According to HSE06 hybrid DFT, AgSbS (C2/m, no. 12) (at 3 GPa) has a lowest optical phonon at the zone centre (negative if imaginary) of 31.92 cm⁻¹.